Calculated properties

formula, symmetry, system, method, remark, result, measured
thortveitite-type Cu2As2O7, -, -, PBEsol, not the ground state, a 7.281 Å; b-axis lattice constant 8.229 Å; cell length c 4.917 Å; ρ_calc 4.727 g cm⁻³; average nearest-neighbor distance ⟨dNN⟩ 1.731 Å; interaxial angle β in the conventional cell 111.9 deg, Cu2As2O7 (monoclinic): density 4.67 g/cm³
Sr2SeSO2, Cc, +2% biaxial strain in the (001) plane, PBEsol, -, a 15.38 Å; b-axis lattice constant 8.424 Å; cell length c 9.671 Å; ρ_calc 4.122 g cm⁻³; average nearest-neighbor distance ⟨dNN⟩ 2.024 Å; min. S–1NN distance 1.707 Å, -
AgCuAs2S2, Pmn21, -0.5% uniaxial strain along [100], PBEsol, -, a 3.790 Å; b-axis lattice constant 11.70 Å; cell length c 5.610 Å; ρ_calc 5.147 g cm⁻³; average nearest-neighbor distance ⟨dNN⟩ 2.300 Å; min. Ag–1NN distance 2.465 Å, -
Ti2TaWAl8, "Imm2, No. 44", under uniaxial strain of -0.75% in the [100] direction, PBEsol, -, a 3.855 Å; b-axis lattice constant 7.899 Å; cell length c 12.13 Å; ρ_calc 6.081 g cm⁻³; average nearest-neighbor distance ⟨dNN⟩ 2.675 Å; min. Ta–1NN distance 2.709 Å, -